DFT results

| Crystal | System | Method | Result |
|---|---|---|---|
| AlN:Mg,Si (8.33 and 8.33 cat%, respectively), layered hexagonal structure with the layers fixed flat | epitaxially strained to the (0001) plane of the wurtzite phase at -3% biaxial strain, single Al₄₀Mg₄Si₄N₄₈ SQS | r²SCAN+rVV10 | effective coordination number of Al 3.2; average first-shell bond length of Al 1.763 angstrom; effective coordination number of Mg 3.5; average first-shell bond length of Mg 1.879 angstrom; effective coordination number of Si 3.2; average first-shell bond length of Si 1.668 angstrom |
| zinc blende Al0.67Sc0.33N with C on 4.17% of the anion sites and O on 4.17% of the anion sites | fully relaxed Al₃₂Sc₁₆C₂N₄₄O₂ supercell, one special quasi-random structure | r²SCAN+rVV10 | effective coordination number of Al 4.0; average first-shell bond length of Al 1.916 angstrom; effective coordination number of Sc 4.0; average first-shell bond length of Sc 2.070 angstrom; effective coordination number of N 3.8; average first-shell bond length of N 1.950 angstrom |
| ZB Al₀.₇₅Sc₀.₂₅N:Be,O (2.08% of cations replaced by Be, 2.08% of anions by O) | fully relaxed Al₃₅Sc₁₂BeN₄₇O supercell, one special quasi-random structure | r²SCAN+rVV10 | effective coordination number of Al 4.0; average first-shell bond length of Al 1.904 angstrom; effective coordination number of Sc 4.0; average first-shell bond length of Sc 2.064 angstrom; effective coordination number of Be 3.0; average first-shell bond length of Be 1.719 angstrom |
| Al,F-codoped t-Hf₀.₅Zr₀.₅O₂ (P42/nmc) with 6.25% Al on the cation sublattice and 3.12% F on the anion sublattice | fully relaxed Hf₁₅Zr₁₅Al₂O₆₂F₂ supercell, one special quasi-random structure | r²SCAN+rVV10 | effective coordination number of Al 4.6; average first-shell bond length of Al 1.860 angstrom; effective coordination number of Hf 6.5; average first-shell bond length of Hf 2.129 angstrom; effective coordination number of Zr 6.5; average first-shell bond length of Zr 2.139 angstrom |
| AlN:Be,Ge (25 and 25 cat%, respectively), layered hexagonal structure with the layers fixed flat | fully relaxed Al₂₄Be₁₂Ge₁₂N₄₈ supercell, one special quasi-random structure | r²SCAN+rVV10 | effective coordination number of Al 4.1; average first-shell bond length of Al 1.904 angstrom; effective coordination number of Be 3.1; average first-shell bond length of Be 1.743 angstrom; effective coordination number of Ge 3.9; average first-shell bond length of Ge 1.878 angstrom |